Ruddlesden-Popper Ca5Ti4O13, stress-free, space group Cmc21, the ideal Ruddlesden-Popper cell's axes a ≤ b, single domain at 0 K and fixed strain by PBEsol (remark: the same calculation in r2SCAN+rVV10 missed its lab check; a very soft mode makes the permittivity uncertain along one axis; functionals disagree over twofold along one direction; the cell is polar, so this may be a frozen ferroelectric's response) → static dielectric tensor component ε_aa 435, zero-frequency dielectric constant for E ∥ b 435, static ε_r along c 43.8